r2SCAN gives a slab model of the (10-11) surface of Al7Ta6 (approximately 13 Å thick, with Ga on the outermost Al sites) a DOS within ~0.2 eV of E_F of 0.573 states/eV per atom.
PBEsol predicts that the (1 1 0) facet of ReNaF6 (space group Fm-3m) (8.9-Å-thick slab) has a DOS within ~0.2 eV of E_F of 0.879 states/eV per atom, a spin polarization near E_F of 100 % and a max. atomic spin moment m_s of 1.202 Bohr magnetons.
HSE12 predicts that the (110) surface of Ta4Ru5Zn (space group P4/mmm) (6.7 Å film) (remark: doubtful) has a DOS within ~0.2 eV of E_F of 0.475 states/eV per atom.
LDA predicts that the (1 0 0) facet of Pt3Fe (space group I4/mmm) (5.8-Å-thick slab) has a DOS within ~0.2 eV of E_F of 1.294 states/eV per atom, a spin polarization near E_F of -36.98 % and a max. atomic spin moment m_s of 3.282 Bohr magnetons.
PBEsol predicts that the (0 1 0) facet of In5TaTi6 (space group Cmmm) (19.7-Å-thick slab) has a DOS within ~0.2 eV of E_F of 1.041 states/eV per atom.
r²SCAN+SOC predicts that the (10-10) facet of MoTa5 (space group P-3m1) (12.0-Å-thick slab) has a DOS within ~0.2 eV of E_F of 1.231 states/eV per atom.
r2SCAN gives the (1 1 1) facet of Rh6Hf2C (space group Fm-3m) (9.2-Å-thick slab) a DOS within ~0.2 eV of E_F of 0.998 states/eV per atom.
r2SCAN gives a (11-20) film of PdAuSnSb (about 8 Å thick, with Pb for the outermost Sn) a DOS within ~0.2 eV of E_F of 0.424 states/eV per atom.
r²SCAN+rVV10 gives a 2D form of ordered Hf0.5Zr0.25Ti0.25Te2 (space group C2/m) (2 monolayers) a DOS within ~0.2 eV of E_F of 0.254 states/eV per atom.
HISS gives the (0 0 1) facet of In2PdZr (space group Cmcm) (13.9-Å-thick slab) a DOS within ~0.2 eV of E_F of 0.381 states/eV per atom.
LDA predicts that the (100) surface of Ca2Bi3 (space group C2/m) (12.0 Å film) has a DOS within ~0.2 eV of E_F of 0.576 states/eV per atom.
r2SCAN predicts that the (11-20) surface of GePbC (space group P-3m1) (7.7 Å film) (remark: doubtful) has a DOS within ~0.2 eV of E_F of 0.469 states/eV per atom.